Simulation summary

Within HSE06 hybrid DFT, cobalt metastannate (No. 148) (remark: not the ground state) is found to have a largest spin moment on one atom of 2.722 μB.
CuAu-I Ga0.5Al0.5As (+2% [001] uniaxial strain) was studied in RPBE+D3, where its theoretical smallest direct gap equals 0.973 eV.
Within DFT (PBEsol), ordered Sn0.5Si0.5O2 (No. 216) is found to have a density of 2.595 g/cm³, a mean distance to the nearest neighbour of 1.670 Å, a lattice constant a of 8.141 Å and a mean distance from the Sn site to its 4 nearest neighbours of 1.901 Å.
Within revPBE, thallium monobromide (No. 216) (at the lattice parameters of TlCl) is found to have an electron effective mass of 0.67 m_e. In the lab, unstrained TlBr (phase not stated) shows an electron mass of 0.525 m_e (polaron mass, at 5 K or lower, cyclotron resonance).
PtCoAl2 (No. 123) was studied in LAK (remark: doubtful: it includes the strain energy of another functional's geometry), where its formation energy equals -0.74 eV/atom.
Within MS2, W2MoS5Se (No. 8) (remark: doubtful) is found to have an electron effective mass of 0.56 m_e.
ordered Rb0.5Li0.5PbCl3 (No. 123) was studied in HSE06 hybrid DFT, where its theoretical band gap equals 2.25 eV.
ordered Sn0.5Si0.5SSe (No. 5) (ε_biax = +3% in the (001) plane) was studied in HSE06@PBE, where its theoretical smallest direct gap equals 2.652 eV.